Calculated properties

According to PET-OMat-S+D3(BJ) (machine-learned potential), TlGaSSe (No. 187) has a lowest optical-branch frequency at the BZ center (negative for an imaginary mode) of 17.10 cm⁻¹.

According to PBEsol, Fe7Co (No. 229) ((001) plane strained biaxially by +2%, remaining dimensions unchanged) has a total magnetic moment per atom of 2.28 μB per atom.

At the rev-vdW-DF2 level, BaZrTe6 (No. 38) (under biaxial strain of +1.5% in the (001) plane) (remark: doubtful) shows a D(E) averaged from about 0.2 eV below to about 0.2 eV above E_F of 0.391 states/eV per atom.

At the PBE level, MgCoO2 (No. 156) (remark: not the ground state) shows an E_f of -1.65 eV/atom.

According to PBE, Na2Bi2SO3 (No. 44) (1 GPa) has a relative volume variation of -2.762 %.

According to PBEsol, InGaAlN3 (No. 9) (under biaxial strain of +1.2% in the (100) plane) has a longest N–neighbour distance in the first coordination sphere of 2.177 Å and an out-of-plane strain normal to (100) of -0.823 %.

At the PBEsol+SOC level, TiTa (No. 65) (ε_[100] = -1.2%, uniaxial) shows a calculated energy band gap of 0.00 eV.

At the r2SCAN level, B1 CaS (under biaxial strain of -0.75% in the (001) plane) (remark: doubtful) shows an electron effective mass m* of 0.42 m0.

According to MACE-MPA-0 (machine-learned potential), Ga2O2Se (No. 139) has an average volume per atom of 13.9 Å^3/atom.

At the PBE level, Ba2ZrTiO6 (No. 225) (15 GPa) shows a static ε_r of 52.6.

According to PBEsol, ScBi2GaO6 (R-3) has a mass per unit volume of 8.240 g cm⁻³, an average nearest-neighbor distance ⟨d_NN⟩ of 2.083 Å, a cell parameter a of 5.685 Å, a unit-cell edge length c of 13.58 Å and a mean distance between the gallium site and the 6 closest atoms of 1.993 Å.

At the PBE level, Li5SbO (No. 216) shows a m_h* (harmonic average over directions) of 0.257 m0.